{"formula": "H-terminated Si0.5Ge0.5(100)-(2×1), one H per dimer atom, with F replacing H at 0.8 nm⁻²", "case": "recoil ejection of SiF from the surface, SiF given a 8.598 eV kick as a whole normal to and out of the surface, 2 Si-Si and 1 Si-Ge bonds to the surface, Si lying 1.57 Å below the top atom, 1.22 nm² lateral cell, 0 K, one MD run", "xc": "r2SCAN molecular dynamics", "normal kinetic energy of SiF at 97.3 fs [eV]": 1.35, "normal kinetic energy of SiF at 119.8 fs [eV]": 1.10, "normal kinetic energy of SiF at 143.8 fs [eV]": 0.96}